Simulation summary

According to rev-vdW-DF2, the reaction CCHCHC* → 2 CHC* on Si-terminated NbSi2(10-12) has a C–C distance at the transition state (breaking bond) of 2.24 Å, a magnitude of the TS imaginary frequency with the slab atoms held fixed of 205 cm⁻¹, a total net Bader charge of the adsorbed species in the TS geometry of -4.07 e and a zero-point vibrational energy correction to the forward reaction barrier of -0.13 eV.
According to r2SCAN+rVV10, the polar Pca2₁ phase of ZrO2 with 6.25 cat.% Sc and compensating vacancies on 1.56% of O sites ((111) film, +2% biaxial strain, one Zr30Sc2O63 SQS, lowest-barrier unconstrained switching path found, 32 f.u.) has an average volume per cation in the transition-state structure of 34.36 Å³ and a theoretical electronic band gap (at the transition state) of 4.14 eV.
At the HSE06 on r2SCAN+rVV10 geometries level, the 180° domain wall on (100) in polar orthorhombic (Pca21) HfO2 (with the tetragonal pattern reversed and the polar layers shifted by half a cell) (remark: not checked against measurements) shows a theoretical electronic band gap (of a single domain, on the supercell's k-mesh) of 6.10 eV, a theoretical electronic band gap (with the walls, on the supercell's k-mesh) of 6.00 eV, a valence-band offset relative to a single domain of -0.01 eV and a CBM shift with respect to the single domain of -0.12 eV.
According to r2SCAN+rVV10, the reaction Si-Si + H2O → Si-OH + H-Si of one molecule with one Si-Si bond in amorphous SiOₓ with x = 1.75 (modelled as Si40O70) (at one 2.32 Å bond picked for a low transition state and as typical, with the attacked Si bonded to 3 O and 1 Si, and the leaving Si to 3 O and 1 Si at angles of 103°, 111° and 119° to the bond, in the product) (remark: the glass is a bond-switching model; other bonds change too) has a distance of the leaving Si from the Si under attack of 2.84 Å, a Si–O distance (attacked atom to the molecule's O) of 1.67 Å, a separation of the migrating hydrogen from the molecule-derived oxygen of 2.16 Å and an interatomic distance between the departing Si and the migrating H of 1.49 Å.